Calculations on Na2SrZn2O4 in C2/m with r2SCAN yield an energy above hull of 47 meV/atom, a cohesive energy of 3.88 eV/atom and a density of 4.18 g/cm³. With r2SCAN, we obtain for trigonal Hf10Ga6N in P-31m a unscreened plasma energy of free electrons of 2.55 eV, a least unscreened plasma energy over polarisations of 2.13 eV, a lowest plasmon of 16.55 eV, a sunlight absorbed by an opaque piece of 49 %, a daylight through a 10 nm film of 27 % and a width of hyperbolic range of 0.00 eV. With r2SCAN, we obtain for tetragonal Ca2ZrRh4As3 in P-4m2 an electrons per atom (filled shells, Zr 4d) of 3.0, a band centre from the Fermi level (filled shells, Zr 4d) of -2.92 eV, an electrons per atom (filled shells, Rh 4d) of 8.4, a band centre from the Fermi level (filled shells, Rh 4d) of -2.86 eV, an electrons per atom (filled shells, As 4s) of 1.6 and a band centre from the Fermi level (filled shells, As 4s) of -12.10 eV. With r2SCAN, we obtain for tetragonal HfZr2Al in P4/mmm (remark: metallic, and in good metals electrons carry most of the heat) an electronic thermal conductivity by Wiedemann Franz at 300 K of 20 W/(m K), a bulk over shear modulus of 1.70, a longitudinal sound speed of 4.92 km/s, a transverse sound speed of 2.82 km/s, a mean sound speed of 3.14 km/s, a Debye temperature of 340 K and a minimum lattice thermal conductivity of 0.78 W/(m K). With r2SCAN, we obtain for trigonal BaLaZn2Si2 in P-3m1 a net magnetic moment of 0.0 μB/atom. Calculations on tetragonal Na5TbW4O16 in I41/a with r2SCAN yield a formation energy of -2.5 eV/atom. Calculations on rhombohedral Cs2Cu2IrO6 in R-3m with r2SCAN+U yield an interband ε2 (0.5 eV) of 29, an interband ε2 (0.75 eV) of 35, an interband ε2 (1 eV) of 13, an interband ε2 (1.25 eV) of 5.5, an interband ε2 (1.5 eV) of 3.5 and an interband ε2 (2 eV) of 3.6. With r2SCAN, we obtain for tetragonal Fe3Ni in P4/mmm an electrons per atom (filled shells, Fe 3d) of 6.7, a band centre from the Fermi level (filled shells, Fe 3d) of -2.91 eV, an electrons per atom (filled shells, Ni 3d) of 8.8 and a band centre from the Fermi level (filled shells, Ni 3d) of -2.91 eV.